the Au-Sn compound AuSn (space group #11) was studied in HSE06, where its mean density of states in a window of roughly ±0.2 eV centred on E_F equals 0.358 states/eV per atom and its average Fermi velocity equals 10.80 10⁵ m/s.
the Ba-Pt-Au compound Ba₂PtAu (space group #38) (pressure: 6 GPa) was studied in r²SCAN, where its mean density of states in a window of roughly ±0.2 eV centred on E_F equals 0.532 states/eV per atom and its average Fermi velocity equals 5.463 10⁵ m/s.